When a (110) slab of Li3Cl2I in I4/mmm (slab thickness = 13.7 Å) is calculated with PBEsol, the surface formation energy is 0.04 J m-2.

When the (110) surface of CsCl-type SiCo in Pm-3m (17.7 Å film) is calculated with r²SCAN (remark: doubtful: it includes the strain energy of another functional's geometry), the surface formation energy is 1.10 J m-2.

When the (001) surface of Ti3CN2 in Immm (9.1 Å film) is calculated with PBE, the surface formation energy is 2.63 J m-2.

When a (111) slab of PtCu3 in Pm-3m (slab thickness = 6.5 Å) is calculated with PET-OMAD-S (machine-learned potential), the surface formation energy is 1.66 J m-2.